formula & space group & system & functional & result & experimental value \\
\hline
trigonal Ga$_{2}$B$_{2}$As$_{3}$Sb & P3m1 & -2% equibiaxial strain in (10$\bar{1}$0) & r2SCAN & unit-cell edge length c 12.46 angstrom; density 5.602 g/cm3; mean nearest-neighbor separation 2.213 angstrom; shortest Sb–neighbor distance in the first coordination shell 2.483 angstrom; maximum distance from Sb to its first-shell neighbors 2.561 angstrom; strain component in the direction normal to (10$\bar{1}$0) 1.409 % & - \\
N & P-1 & - & rev-vdW-DF2 & unit-cell edge length c 5.242 angstrom; density 1.109 g/cm3; mean nearest-neighbor separation 1.108 angstrom; shortest N–neighbor distance in the first coordination shell 1.108 angstrom; maximum distance from N to its first-shell neighbors 1.108 angstrom & N (solid): density 1.03 g/cm³ (solidified gas) \\